Calculated properties

## purple plague (AuAl₂) (Fm-3m, no. 225)
PBEsol results
D_calc: 7.713 g/cm^3
mean nearest-neighbour (NN) spacing: 2.598 Å
a: 6.001 Å
average distance from the Al site to its 4 nearest neighbors: 2.598 Å
measured: density = 7.71 g/cm³ (fcc, X-ray density from lattice constant), a = 5.998 Å (fluorite)

## BiMnO3 (R3m)
PBE results
D_calc: 7.983 g/cm^3
mean nearest-neighbour (NN) spacing: 2.024 Å
a: 5.609 Å
cell parameter along the c axis: 7.143 Å
average distance from the Mn site to its 6 nearest neighbors: 2.019 Å
measured: BiMnO3 (perovskite): density = 8.43 g/cm³ (from unit-cell volume)

## vacancy-ordered double perovskite Cs₂SnCl₆, (110) plane strained biaxially by -1%
PBE results
D_calc: 3.224 g/cm^3
mean nearest-neighbour (NN) spacing: 2.765 Å
distance from cesium to the closest atom in its first coordination shell: 3.772 Å
distance from Cs to its farthest first-shell neighbor: 3.837 Å
strain perpendicular to the (110) plane: 0.771 %

## orthorhombic NaCu₂Br₃ (Cmcm, no. 63)
r2SCAN results
D_calc: 4.141 g/cm^3
mean nearest-neighbour (NN) spacing: 2.601 Å
a: 9.569 Å
b-axis lattice constant: 13.04 Å
cell parameter along the c axis: 5.009 Å
average distance from the Na site to its 8 nearest neighbors: 3.272 Å

## orthorhombic InGaAlP₃ (Imm2, no. 44)
PBEsol results
D_calc: 3.852 g/cm^3
mean nearest-neighbour (NN) spacing: 2.397 Å
a: 3.948 Å
b-axis lattice constant: 3.956 Å
cell parameter along the c axis: 16.81 Å
average distance from the P site to its 4 nearest neighbors: 2.424 Å

## monoclinic MgCdZn₂Se₄ (Pm, no. 6)
PBEsol results
D_calc: 4.899 g/cm^3
mean nearest-neighbour (NN) spacing: 2.481 Å
a: 7.098 Å
b-axis lattice constant: 4.112 Å
cell parameter along the c axis: 7.172 Å
β (conventional cell): 109.2 deg

## TiNbS3Se (P3m1)
PBE+D3(BJ) results
D_calc: 4.568 g/cm^3
mean nearest-neighbour (NN) spacing: 2.464 Å
a: 3.336 Å
cell parameter along the c axis: 11.91 Å
average distance from the Nb site to its 6 nearest neighbors: 2.473 Å

## cubic K₂TeCl₆ (Fm-3m, no. 225)
LDA results
D_calc: 3.000 g/cm^3
mean nearest-neighbour (NN) spacing: 2.715 Å
a: 9.749 Å
average distance from the K site to its 12 nearest neighbors: 3.447 Å
measured: a = 10.16 Å (K2PtCl6 type (J1_1)); K2TeCl6 (phase not stated): density = 2.645 g/cm³

## monoclinic MnPS₄ (C2/m, no. 12)
rVV10 results
D_calc: 2.837 g/cm^3
mean nearest-neighbour (NN) spacing: 2.119 Å
a: 10.94 Å
b-axis lattice constant: 7.606 Å
cell parameter along the c axis: 6.025 Å
β (conventional cell): 90.56 deg

## cubic TaMnRuAl (F-43m, no. 216), (001) plane strained biaxially by -0.5%
LDA results
D_calc: 11.32 g/cm^3
mean nearest-neighbour (NN) spacing: 2.588 Å
distance from manganese to the closest atom in its first coordination shell: 2.588 Å
distance from Mn to its farthest first-shell neighbor: 2.588 Å
strain perpendicular to the (001) plane: 0.478 %

## rhombohedral MgGa₂P₂ (R-3m, no. 166)
PBE results
D_calc: 3.791 g/cm^3
mean nearest-neighbour (NN) spacing: 2.496 Å
a: 3.779 Å
cell parameter along the c axis: 23.98 Å
average distance from the P site to its 6 nearest neighbors: 2.593 Å

## orthorhombic MnFePdNi₅ (Pmm2, no. 25)
PBEsol results
D_calc: 9.349 g/cm^3
mean nearest-neighbour (NN) spacing: 2.477 Å
a: 3.558 Å
b-axis lattice constant: 3.575 Å
cell parameter along the c axis: 7.130 Å
average distance from the Pd site to its 12 nearest neighbors: 2.555 Å